formula & space group & theory & energy released on CO₂ uptake [eV per molecule] \\
\hline
barium arsenate (Ba₃(AsO₄)₂) & R-3m & HSE06 hybrid DFT & 0.85 \\